When the (010) surface of SnGe4C (Cm) (5.7 Å film) is calculated with HSE (remark: doubtful: the run may have ended in a false, metastable or unconverged electronic or spin state), the workfunction is 4.82 eV.
When the CdInPS(112̄0) surface (R3m) (d_slab = 6.2 Å) is calculated with AM05, the ionisation energy is 5.47 eV.